Formula; System; Functional; d_min(Ag-W) at the Ag solute [Å]; Bader partial charge of the Ag impurity atom [e]; Voronoi volume of the Ag solute [Å³]
Ag solute atom in the [001]-tilt Σ5 (310) symmetric grain boundary of bcc W; most stable site, one solute atom per 0.79 nm²; r2SCAN; 2.59; -0.56; 17.5